Mn₃Rh₄O₁₁H (P6̄m2) was studied in DFT (r2SCAN), where its crystallographic density D_x equals 6.52 g/cm³, its E_hull (compound itself excluded from the hull) equals 35 meV atom⁻¹, its cohesive energy (E_coh) equals 4.79 eV per atom and its DOS at the Fermi level equals 0.09 per eV per atom.
Within DFT (r2SCAN), Sr₂ErRuO₆ (P2₁/c) is found to have a formation enthalpy of -2.77 eV per atom.
MnFe₃B₂ (Amm2) was studied in DFT (r2SCAN), where its B_0 equals 220 GPa.
Fe₂BiO (I4₁/amd) was studied in DFT (r2SCAN), where its crystallographic density D_x equals 7.88 g/cm³, its E_hull (compound itself excluded from the hull) equals 403 meV atom⁻¹, its cohesive energy (E_coh) equals 3.93 eV per atom and its DOS at the Fermi level equals 0.45 per eV per atom.
Within r2SCAN+rVV10, PdGeSb₂S₆ (P1̄) is found to have a formation enthalpy of -0.33 eV per atom.
Within DFT (r2SCAN), CuFeSe₂ (I4̄2d) is found to have a formation enthalpy of -0.36 eV per atom.
Within r2SCAN+U+rVV10, SnMo₂O₆ (P4₂/mnm) is found to have a crystallographic density D_x of 6.42 g/cm³ and an E_hull (compound itself excluded from the hull) of 26 meV atom⁻¹.
Within DFT (r2SCAN), Tl5PbSi3 (I4/mmm) is found to have a net magnetization of 0.00 μB/atom.
Within hybrid DFT (HSE06), Mn₃Te₂Cl₄ (Pnnm) is found to have a calculated electronic band gap of 1.72 eV.
Lu₂NiGeF₂ (P3m1) was studied in hybrid DFT (HSE06), where its crystallographic density D_x equals 8.56 g/cm³ and its E_hull (compound itself excluded from the hull) equals 293 meV atom⁻¹.
LiTmO2 (I41/amd) was studied in DFT (r2SCAN), where its mean atomic volume equals 12.0 Å³/atom.
Within a calculation of the electrons' pair interaction (RPA screening on LDA's bands, with Morel-Anderson retardation), VS (Pnma) is found to have a renormalised Coulomb pseudopotential (phonon energy 25 meV) of 0.14.